First-principles data

Q: What does rMGGAC give for the hafnium zirconium tantalum telluride HfZrTaTe₆ (space group Cm)?
A: The D(E) averaged from about 0.4 eV below to about 0.4 eV above EF is 0.411 states/eV per atom.

Q: What does LDA give for the (001) surface of LaIr4Ge6 (space group I-42m) (8.9 Å film) (remark: doubtful: it includes the strain energy of another functional's geometry)?
A: The E_surf is 1.39 J m-2.

Task: estimate the HSE06 result for Mn substituting for Cu in Ti3Ru2Cu (space group P4/mmm) (1 in 4).
Answer: D(E) averaged from about 0.4 eV below to about 0.4 eV above EF 0.440 states/eV per atom

Task: estimate the AM05 result for CaTaNO2 (space group Pmc21).
Answer: E_f -2.51 eV/atom

Q: What does r2SCAN+D3(BJ)-ATM give for Al substituting for Mg in MgO2 (space group Pa-3) (1 in 16)?
A: The substitution energy is 1.37 eV.

Q: What does PBEsol+U give for a substitutional chromium impurity at the nickel site in wolframite-type NiMoO₄ (1/4 substitution) (remark: not the ground state; doubtful)?
A: The total spin magnetic moment of the cell is 2 μB and the maximum spin magnetic moment on a single atom is 2.935 μB.

Task: estimate the LDA result for the (001) surface of CdHgTe2 (space group Pnma) (12.1 Å film).
Answer: computed Eg (direct) 0.968 eV

Task: estimate the r2SCAN result for S substituting for N in Hf3Zr2C4N (space group R-3m) (1 in 4).
Answer: substitution energy 1.72 eV